Formula & Space group & Functional & Worst-axis ρ0λ [×10⁻¹⁶ Ω m²] & Charge-current spin polarization Pj [%] \\
\hline
Ni₅RuRh₄ & C2/m & r²SCAN & 10.9 & -8 \\